First-principles data

The 197Au Mössbauer spectrum of V2AuAl (P4/mmm) was studied in DFT (r2SCAN), where its Au Mössbauer ΔEQ equals -3.28 mm/s, its electric field gradient Vzz at Au equals -30.9 ×10²¹ V/m² and its Au quadrupolar asymmetry parameter ηQ equals 0.00. Within DFT (r2SCAN), the 193Ir Mössbauer resonance in Ti₃Ir₂Pt (Cmmm) is found to have an Ir Mössbauer ΔEQ of 1.12 mm/s, an electric field gradient Vzz at Ir of 7.27 ×10²¹ V/m² and an Ir quadrupolar asymmetry parameter ηQ of 0.02. Within DFT (r2SCAN), the 193Ir Mössbauer resonance in Ca₆IrAu (P3̄1c) is found to have an Ir Mössbauer ΔEQ of 0.47 mm/s, an electric field gradient Vzz at Ir of 3.03 ×10²¹ V/m² and an Ir quadrupolar asymmetry parameter ηQ of 0.00. The 193Ir Mössbauer resonance in SrMnIrSi₂ (I4̄m2) was studied in DFT (r2SCAN), where its Ir Mössbauer ΔEQ equals 0.25 mm/s, its electric field gradient Vzz at Ir equals 1.61 ×10²¹ V/m² and its Ir quadrupolar asymmetry parameter ηQ equals 0.00.